- BaSnO3(100) covered by CaNb2O4(100): r2SCAN+rVV10 with HSE06 band edges valence band step from BaSnO3 to CaNb2O4 3.03 eV, conduction band step from BaSnO3 to CaNb2O4 2.54 eV
- MgAl2Se4(0001) covered by Sb2Te3(0001): r2SCAN+rVV10 work of separation W_sep 0.20 J m⁻², shortest nearest-neighbour distance across the interface 3.71 Å, dipole-induced potential shift at the interface 0.09 eV
- MgB4(100) covered by PbS(111): r2SCAN+rVV10 work of separation W_sep 0.78 J m⁻², shortest nearest-neighbour distance across the interface 2.50 Å
- Nb4AlC3(0001) covered by Nb(110): r2SCAN+rVV10 work of separation W_sep 4.85 J m⁻², shortest nearest-neighbour distance across the interface 2.90 Å, Φ(Nb) − Φ(Nb4AlC3) 0.09 eV